Simulation summary

r²SCAN predicts that Sc4AsTe2Se in P2/m (remark: metallic, and in good metals electrons carry most of the heat) has a bulk over shear modulus of 1.62, a longitudinal sound speed of 5.11 km/s, a transverse sound speed of 2.98 km/s, a mean sound speed of 3.30 km/s, a Debye temperature of 346 K and a minimum lattice thermal conductivity of 0.76 W/(m K).